Calculated properties

non-crystalline In–Ga–Zn oxide with [In]:[Ga]:[Zn] = 1:3:2, In atom (neighbours O at 2.04, 2.16, 2.18, 2.21, 2.21 and 2.30 Å; nearest metal Ga at 2.98 Å; 4.09 Å from the defect) at interstitial H (charge 0; as H on metal; nearest metals Zn at 1.6 Å, Ga at 2.5 Å, Zn at 2.8 Å, Ga at 3.0 Å and In at 3.2 Å) | DFT (r2SCAN) (remark: a learned potential made the glass; the structure isn't a minimum in HSE06; this method's Ga and In couplings were 30 to 70% too small in two measured radicals; the isotropic part lacks core polarization; this form is never the stable one in HSE06) | ¹¹⁵In hyperfine tensor average (A_xx + A_yy + A_zz)/3: -23.5 MHz | ¹¹⁵In A-tensor principal value (smallest by absolute value): -19.8 MHz | principal value of A(¹¹⁵In) with the second-largest magnitude: -25.2 MHz | principal value of A(¹¹⁵In) with the largest magnitude: -25.6 MHz